DFT results

With r2SCAN, we obtain for KFeSe₂ (space group I4̄2d) a total magnetic moment per atom of 0.00 μ_B/atom.
With r²SCAN, from the optical spectrum, we obtain for BaMg₂CoH₈ (space group Pmmm) (wavelength: 633, thickness: 10) a Drude plasma frequency of 3.32 eV.
With HSE06, we obtain for Ti(SeO3)2 (space group Pa-3) a total magnetic moment per atom of 0.00 μ_B/atom.
With rev-vdW-DF2, we obtain for SnAs₂S (space group Pmn2₁) a formation energy from the elements of -0.25 eV per atom.
Calculations on KTh₂Nb₃O₁₂ (space group Cmc2₁) (window: 120 400) with r2SCAN (remark: with a line 84% as strong at 306 cm⁻¹) yield a dominant Raman peak position (120–400 cm⁻¹ window) of 168 cm⁻¹.
Calculations on Hf2ZrHgB4 (space group P-6m2) with r2SCAN yield a r2SCAN square-wire resistivity ρ (w = 8 nm, T = 300 K) of 16.6 μΩ·cm.
With r2SCAN, we obtain for LiLuMgN₂ (space group P3m1) a formation energy from the elements of -1.27 eV per atom.
Calculations on MgSiH₆ (space group R3̄) with PBEsol yield a density ρ of 1.48 g cm⁻³.
Calculations on CaMgGaN (space group Pmmn) with r²SCAN+rVV10 yield a transparency bandwidth above the lowest plasmon energy of 0.00 eV, a width of the spectral range with hyperbolic behavior of 1.13 eV, a CIELAB chroma C*ab of 2, a CIELAB lightness of 77, an a* (redness/greenness) of -2 and a CIELAB yellow-blue coordinate b* of 0.00.
Calculations on SrCu₂ (space group P6/mmm) with anisotropic Eliashberg theory in PBEsol yield a critical temperature within the anisotropic Migdal–Eliashberg formalism of 0.0 K.
With r²SCAN+U, we obtain for RaNiO₃ (space group P6₃/mmc) (remark: with a line 80% as strong at 439 cm⁻¹) a position of the strongest Raman peak of 635 cm⁻¹.
With r²SCAN+rVV10, we obtain for Ba₂OTe (space group P4/nmm) an electron effective mass of 0.39 m₀.